Simulation summary

compound & symmetry & system & experiment & functional & remark & result \\
\hline
Ag2HgSnS2Se2 & P1, triclinic & - & - & WC & - & computed bandgap energy 0.0 eV \\
TeSeO4 & Ima2, orthorhombic & - & - & PBEsol & - & electron band mass 0.46 m_0 \\
Tl2Se3(010) & C2/c, monoclinic & 9.4 Å thick layer & - & WC & doubtful: it includes the strain energy of another functional's geometry & E_surf 0.3 J m-2 \\
Hf5Te8 & C2/m, monoclinic & I_Te (site 1 of 3), on 1 of 16 sublattice sites & - & HSE12s & - & D(E) averaged from about 0.4 eV below to about 0.4 eV above EF 0.389 states/eV per atom \\
Ba2Mg2Sb2O & P63/mmc, hexagonal & neutral V_Ba (3-fold site), cell size N_atoms = 42 & - & PBEsol & doubtful: the moment doesn't fit the electron count, so bands are partly filled on this k-mesh & total magnetic moment per cell 0.881 μ_B; maximum atom-resolved spin moment 0.037 μ_B \\
Ta4RuRh3Ga2Al2 & Imm2, orthorhombic & - & - & HSE06 & - & computed bandgap energy 0.0 eV \\
Ca2AgGa3Ge4 & C222 & Sn substituting for Ga (4-fold site), 1 in 9 & - & r2SCAN & - & substitution energy 0.5 eV \\
CoPtCu2 & I-4m2, tetragonal & - & - & PBEsol+DMFT & - & highest long-lived on-site d-electron moment in the paramagnetic (PM) phase 1.732 μ_B; max. d-shell μ_inst 1.909 μ_B \\
Al8C3N4 & R-3m, rhombohedral & Si_Al (next to 3 C), dopant: Si, 12.5% & - & r2SCAN-L & - & D(E) averaged from about 0.4 eV below to about 0.4 eV above EF 0.126 states/eV per atom \\
chalcostibite CuSbS2 & - & Ru_Cu, on 1 of 8 sublattice sites & - & PBEsol & doubtful & total magnetic moment per cell 0.333 μ_B; maximum atom-resolved spin moment 0.149 μ_B \\
ordered Si0.5Ge0.5(001) & P4122, tetragonal & slab thickness 6.9 Å, H-passivated & Si0.5Ge0.5 (alloy, amorphous): optical gap = 1.43 eV (film, hydrogenated a-Si,Ge:H, about 50 at.% Ge, magnetron sputtered, Tauc plot) & LDA & - & computed bandgap energy 1.8 eV \\
SrPdAg4 & P-6m2, hexagonal & - & - & PBEsol & - & D(E) averaged from about 0.4 eV below to about 0.4 eV above EF 0.291 states/eV per atom \\